1. Zn in place of one Mo atom 2.3 Å below the stepped Mo(321) surface: rev-vdW-DF2 vertical position of Zn above the clean surface's outermost atoms -2.37 angstrom, off-site relaxation distance of zinc 0.05 angstrom, nearest-neighbor Zn–Mo distance 2.72 angstrom, Bader effective charge of Zn -0.06 e, maximum atomic displacement d_max in the host 0.21 angstrom
2. single Zn_Al defect in the first atomic layer of CoAl(110) (Al/Co termination): rev-vdW-DF2 vertical position of Zn above the clean surface's outermost atoms 0.07 angstrom, off-site relaxation distance of zinc 0.07 angstrom, nearest-neighbor Zn–Co distance 2.49 angstrom, nearest-neighbor Zn–Al distance 2.82 angstrom, Bader effective charge of Zn 0.06 e, maximum atomic displacement d_max in the host 0.02 angstrom
3. Zn in place of one Rh atom 4.0 Å below the Rh(110) surface: rev-vdW-DF2 (remark: run without spin, though it may be magnetic) vertical position of Zn above the clean surface's outermost atoms -3.91 angstrom, off-site relaxation distance of zinc 0.04 angstrom, nearest-neighbor Zn–Rh distance 2.67 angstrom, Bader effective charge of Zn 0.47 e, maximum atomic displacement d_max in the host 0.02 angstrom
4. Zn_Si defect in the topmost plane of the Si-terminated (011) surface of PtSi, axes b < a < c: rev-vdW-DF2 vertical position of Zn above the clean surface's outermost atoms -0.02 angstrom, off-site relaxation distance of zinc 0.03 angstrom, nearest-neighbor Zn–Pt distance 2.53 angstrom, nearest-neighbor Zn–Si distance 2.69 angstrom, Bader effective charge of Zn 0.45 e, maximum atomic displacement d_max in the host 0.09 angstrom